When orthorhombic In₂AlCo₃Ir₃Hf₃ (Imm2) is calculated with vdW-DF2, the density of electronic states g(E) within roughly 0.4 eV on either side of the Fermi level is 0.442 states/eV per atom, the spin polarization ratio near the Fermi energy is 32.97 % and the maximum spin magnetic moment on a single atom is 0.957 μ_B. We ran HSE06 on a neutral P vacancy (next to 3 Cu) in hexagonal Sr₂NiCuP₂ (strontium nickel copper phosphide) (P6̄m2) (periodic cell with 24 atoms) (remark: doubtful) and found that its density of electronic states g(E) within roughly 0.4 eV on either side of the Fermi level is 0.205 states/eV per atom. We ran SCAN+rVV10 on Pd2CuSn (P4/mmm) and found that its density of electronic states g(E) within roughly 0.4 eV on either side of the Fermi level is 0.383 states/eV per atom. We ran SOGGA on Ta substituting for La in LaAu5 (P6/mmm) (1 in 6) and found that its density of electronic states g(E) within roughly 0.4 eV on either side of the Fermi level is 0.519 states/eV per atom. When orthorhombic ZrHfPd₂ intermetallic (Cmmm) is calculated with HSE06, the density of electronic states g(E) within roughly 0.4 eV on either side of the Fermi level is 0.694 states/eV per atom. We ran r²SCAN on a neutral Ga antisite on the Cu site in orthorhombic Au₄CuGa₂ intermetallic (Pbam) (periodic cell with 28 atoms) and found that its density of electronic states g(E) within roughly 0.4 eV on either side of the Fermi level is 0.270 states/eV per atom. When Ru on the Fe site in B2 AlFe (1/16 substitution) is calculated with v2-sregTM (remark: doubtful), the density of electronic states g(E) within roughly 0.4 eV on either side of the Fermi level is 1.015 states/eV per atom, the spin polarization ratio near the Fermi energy is -51.30 %, the net μ_spin per cell is 13.43 μ_B and the maximum spin magnetic moment on a single atom is 1.450 μ_B. When a neutral C interstitial in tetragonal CaLa₄Se₅ (calcium lanthanum selenide) (I4/m) (periodic cell with 30 atoms) is calculated with HSE06, the density of electronic states g(E) within roughly 0.4 eV on either side of the Fermi level is 0.333 states/eV per atom. When Na on the Si site (next to 4 Hf and 4 Si) in monoclinic HfSi₂ (hafnium silicide) (C2/c) (1/20 substitution) is calculated with r2SCAN+SOC, the density of electronic states g(E) within roughly 0.4 eV on either side of the Fermi level is 0.226 states/eV per atom. We ran BEEF-vdW on orthorhombic MgLu₃Rh₃Cu₂ intermetallic (Amm2) and found that its density of electronic states g(E) within roughly 0.4 eV on either side of the Fermi level is 0.442 states/eV per atom. When tetragonal CaLa₂CBi (P4/mmm) is calculated with BEEF-vdW, the density of electronic states g(E) within roughly 0.4 eV on either side of the Fermi level is 0.555 states/eV per atom. When a neutral Mo antisite on the Nb site (next to 6 Nb and 2 W) in rhombohedral TaNb₃W₃Mo intermetallic (R3m) (periodic cell with 32 atoms) is calculated with PBEsol, the density of electronic states g(E) within roughly 0.4 eV on either side of the Fermi level is 0.645 states/eV per atom. When orthorhombic MgFe₃O₅ (magnesium iron oxide) (Cmcm) is calculated with PBEsol (remark: not the ground state), the density of electronic states g(E) within roughly 0.4 eV on either side of the Fermi level is 0.614 states/eV per atom, the spin polarization ratio near the Fermi energy is -79.08 % and the maximum spin magnetic moment on a single atom is 3.654 μ_B. When tetragonal CaHfZrIr₂ intermetallic (I4̄m2) is calculated with LDA, the density of electronic states g(E) within roughly 0.4 eV on either side of the Fermi level is 0.637 states/eV per atom and the mixing enthalpy with respect to I4/mmm CaHf₂Ir₂ and I4/mmm CaZr₂Ir₂ is 2.079 meV atom⁻¹. We ran HSE06 on Zn on the In site (site 5 of 5) in trigonal AlIn₅N₄P₂ (P3m1) (Zn doping level: 5%) and found that its density of electronic states g(E) within roughly 0.4 eV on either side of the Fermi level is 0.071 states/eV per atom. When a neutral Nb vacancy (site 1 of 4) in triclinic TiNb₄TaC₆ (titanium niobium tantalum carbide) (P1) (periodic cell with 36 atoms) is calculated with LDA, the density of electronic states g(E) within roughly 0.4 eV on either side of the Fermi level is 0.309 states/eV per atom.